Relaxed structures from a DFT study of an α-In2Se3-type monolayer of Ga2S3; at -4% biaxial strain

They can include metastable forms, forms that only their symmetry keeps from distorting, and reference structures, such as a clean host or a free molecule. Many lattices were held, and may come from another functional.

A free-standing sheet (2 Ga and 3 S atoms), relaxed in r2SCAN:
5
Lattice="2.9995 -1.7318 0 2.9995 1.7318 0 0 0 20" pbc="T T F"
S 2.252 -1.253 6.952
Ga 1.226 0.482 8.08
S 2.313 0.281 10
Ga 4.595 -0.61 11.92
S 3.611 1.1 13.048

A free-standing sheet (2 Ga and 3 S atoms), relaxed in r2SCAN while held at one point of the path of reversal:
5
Lattice="2.9995 -1.7318 0 2.9995 1.7318 0 0 0 20" pbc="T T F"
S 2.241 -1.281 6.962
Ga 1.215 0.446 8.091
S 2.338 0.318 10.001
Ga 4.593 -0.599 11.922
S 3.611 1.115 13.049

A free-standing sheet (2 Ga and 3 S atoms), relaxed in PBEsol:
5
Lattice="2.9819 -1.7216 0 2.9819 1.7216 0 0 0 20" pbc="T T F"
S 4.862 -0.012 7.09
Ga 0.881 -0.055 8.264
S 2.459 0.187 10
Ga 4.862 -0.047 11.736
S 0.851 -0.073 12.91

A free-standing sheet (2 Ga and 3 S atoms), relaxed in PBEsol while held at one point of the path of reversal:
5
Lattice="2.9819 -1.7216 0 2.9819 1.7216 0 0 0 20" pbc="T T F"
S 4.862 -0.014 7.095
Ga 0.882 -0.059 8.27
S 2.464 0.195 10.004
Ga 4.859 -0.048 11.741
S 0.849 -0.074 12.914

A free-standing sheet (2 Ga and 3 S atoms), relaxed in LDA:
5
Lattice="2.9553 -1.7062 0 2.9553 1.7062 0 0 0 20" pbc="T T F"
S 4.81 -0.022 7.11
Ga 0.866 -0.063 8.281
S 2.445 0.181 10
Ga 4.822 -0.036 11.719
S 0.848 -0.06 12.89

A free-standing sheet (2 Ga and 3 S atoms), relaxed in LDA while held at one point of the path of reversal:
5
Lattice="2.9553 -1.7062 0 2.9553 1.7062 0 0 0 20" pbc="T T F"
S 4.81 -0.023 7.115
Ga 0.867 -0.066 8.287
S 2.449 0.187 10.004
Ga 4.82 -0.037 11.724
S 0.846 -0.061 12.894
